Calculated properties

When NbRh [P4/mmm] is calculated with PBE, the density is 10.24 g/cm³, the energy above competing phases is -15 meV/atom, the cohesive energy is 6.78 eV/atom and the states at Fermi level is 0.85 per eV per atom.
We ran r2SCAN on TlBi$_{2}$CuS$_{4}$ [Cmc2$_{1}$] and found that its density is 6.74 g/cm³, its energy above competing phases is 13 meV/atom and its cohesive energy is 3.21 eV/atom.
We ran PBE on BaAuBi [F-43m] and found that its density is 8.76 g/cm³, its energy above competing phases is 121 meV/atom, its cohesive energy is 3.18 eV/atom and its states at Fermi level is 0.05 per eV per atom.
We ran r2SCAN+rVV10 on Sr2ThC6 [I4/mmm] and found that its density is 5.21 g/cm³, its energy above competing phases is 84 meV/atom, its cohesive energy is 6.43 eV/atom and its states at Fermi level is 0.22 per eV per atom.
We ran r2SCAN on FeBe$_{3}$Al$_{2}$ [R$\bar{3}$m] and found that its density is 3.67 g/cm³, its energy above competing phases is -14 meV/atom, its cohesive energy is 4.07 eV/atom and its states at Fermi level is 0.27 per eV per atom.
When Li$_{4}$Ca$_{2}$MgSi$_{2}$N$_{6}$ [C2/m] is calculated with r2SCAN, the density is 2.83 g/cm³, the energy above competing phases is -12 meV/atom and the cohesive energy is 4.49 eV/atom.
We ran r2SCAN on K$_{2}$Pd$_{6}$Sb [C2/m] and found that its density is 7.72 g/cm³, its energy above competing phases is 101 meV/atom, its cohesive energy is 3.35 eV/atom and its states at Fermi level is 0.34 per eV per atom.
When YIr$_{4}$B$_{4}$ [P4$_{2}$/n] is calculated with r2SCAN, the density is 13.07 g/cm³, the energy above competing phases is -16 meV/atom, the cohesive energy is 7.00 eV/atom and the states at Fermi level is 0.24 per eV per atom.
We ran r2SCAN+rVV10 on gallium oxybromide [Pca2$_{1}$] and found that its density is 4.35 g/cm³, its energy above competing phases is 5 meV/atom and its cohesive energy is 4.05 eV/atom.
When LiSc$_{2}$CCl$_{2}$ [P$\bar{3}$m1] is calculated with r2SCAN, the density is 3.13 g/cm³, the energy above competing phases is 16 meV/atom, the cohesive energy is 4.91 eV/atom and the states at Fermi level is 0.30 per eV per atom.
When PbBiVO5 [C2/m] is calculated with r2SCAN, the density is 7.46 g/cm³, the energy above competing phases is 9 meV/atom and the cohesive energy is 4.93 eV/atom.
We ran PBE on Sr$_{3}$Ir$_{4}$Sn$_{4}$ [I$\bar{4}$3m] and found that its density is 9.17 g/cm³, its energy above competing phases is -31 meV/atom, its cohesive energy is 4.75 eV/atom and its states at Fermi level is 0.73 per eV per atom.
We ran r2SCAN+rVV10 on AcPtSn [I4$_{1}$md] and found that its density is 10.87 g/cm³, its energy above competing phases is 21 meV/atom, its cohesive energy is 5.55 eV/atom and its states at Fermi level is 0.56 per eV per atom.
We ran r2SCAN on ZrIrSn [P-62m] and found that its density is 11.55 g/cm³, its energy above competing phases is 18 meV/atom, its cohesive energy is 6.17 eV/atom and its states at Fermi level is 0.15 per eV per atom.
When Tl$_{3}$SbS$_{4}$ [I$\bar{4}$3m] is calculated with r2SCAN+rVV10, the density is 6.36 g/cm³, the energy above competing phases is 27 meV/atom and the cohesive energy is 3.13 eV/atom. Experiment gives Tl3SbS4 (P1) a density of 6.45 g/cm³ (X-ray density, X-ray diffraction).
We ran r2SCAN on RbNaPd$_{4}$P$_{4}$ [Pmc2$_{1}$] and found that its density is 5.02 g/cm³, its energy above competing phases is 59 meV/atom, its cohesive energy is 3.70 eV/atom and its states at Fermi level is 0.24 per eV per atom.
We ran r2SCAN+rVV10 on LiSr$_{2}$Cu$_{3}$Se$_{4}$ [Pm] and found that its density is 5.43 g/cm³, its energy above competing phases is 56 meV/atom and its cohesive energy is 4.05 eV/atom.
We ran r2SCAN on Hf$_{8}$Ni$_{9}$Sn$_{8}$ [P$\bar{4}$m2] and found that its density is 10.64 g/cm³, its energy above competing phases is 27 meV/atom, its cohesive energy is 5.39 eV/atom and its states at Fermi level is 0.18 per eV per atom.
We ran r2SCAN on Zr$_{3}$Si$_{4}$Te$_{2}$ [I4/mmm] and found that its density is 5.47 g/cm³, its energy above competing phases is 80 meV/atom, its cohesive energy is 5.21 eV/atom and its states at Fermi level is 0.32 per eV per atom.
When Ca$_{3}$Cu$_{7}$Al$_{2}$ [C2/m] (spin-unpolarized) is calculated with r2SCAN, the density is 5.15 g/cm³, the cohesive energy is 3.59 eV/atom and the states at Fermi level is 0.472 per eV per atom.
We ran r2SCAN on K$_{4}$ZnO$_{3}$ [Cc] and found that its density is 2.88 g/cm³, its energy above competing phases is 40 meV/atom and its cohesive energy is 3.02 eV/atom.
We ran r2SCAN on CeAlSi2 [P-3m1] and found that its density is 4.45 g/cm³, its energy above competing phases is -7 meV/atom, its cohesive energy is 4.76 eV/atom and its states at Fermi level is 0.41 per eV per atom.
We ran r2SCAN+rVV10 on YBCl [P$\bar{3}$m1] and found that its density is 4.17 g/cm³, its energy above competing phases is 46 meV/atom, its cohesive energy is 5.52 eV/atom and its states at Fermi level is 0.28 per eV per atom.
When cubic perovskite SrTaO3 [Pm-3m] is calculated with r2SCAN, the density is 8.02 g/cm³, the energy above competing phases is 74 meV/atom, the cohesive energy is 6.78 eV/atom and the states at Fermi level is 0.22 per eV per atom.